CoTeO4 (P21/c, #14)
functional: r2SCAN+U
mass per unit volume: 6.18 g/cm3
decomposition energy ΔEd (compound minus competing phases): -74 meV atom⁻¹

Cs2AlHF4 (Pnma, #62)
functional: DFT-r2SCAN
mass per unit volume: 4.37 g/cm3
decomposition energy ΔEd (compound minus competing phases): 23 meV atom⁻¹
cohesive energy: 4.21 eV/atom

Ta3C (R-3m), dilute As solute
functional: DFT-r2SCAN
solution energy of As on the C site: 2.06 eV
C-site substitutional solution enthalpy of As at solute saturation: 3.66 eV
ΔV per As-for-C substitution: 13.3 Å3

Sc2V4O9 (P-3c1, #165)
functional: DFT-r2SCAN
elongation of the Wulff polyhedron: 1
flatness of the crystal's equilibrium form: 1.01
largest {hkl} Wulff area fraction: 48 %
average surface energy γ_avg of the Wulff particle: 1.38 J/m²
formation energy of a 5 nm nanoparticle: -2.896 eV/atom
equilibrium morphology sphericity: 0.94